Computed values

HSE06 on r²SCAN geometries predicts that an O atom (bonded to 3 In and 1 Zn at 2.02 to 2.35 Å) in a-InGaZnO4 (cooling rate 3 K/ps) (defect-free quenched configuration #1) (remark: such values missed their lab check; a learned potential made the glass) has a ¹⁷O C_Q of -1.85 MHz.